DFT results

Task: estimate the r²SCAN ΔSCF on r²SCAN+rVV10 geometries result for a Si atom (in SiH3; bonded to 3 H, and to O of the surface) of reacted SiH4 (split into SiH3 (on O) and H (on Si)) on dried amorphous SiO2, with strained, exposed Si and 1.4 free OH per nm² (coverage 0.69 per nm²) (remark: not checked against measurements; one small patch, and a learned potential made the glass; the surface is metastable, as it has a lower form; other products may be lower).
Answer: Si 2p3/2 binding energy shift relative to Si bonded to 4 H in gas-phase SiH4 0.61 eV, initial-state Si 2p3/2 chemical shift referenced to Si bonded to 4 H atoms in the free SiH4 molecule 1.47 eV and screening contribution to the Si 2p3/2 binding energy shift with respect to Si bound to 4 H atoms in gaseous SiH4 -0.86 eV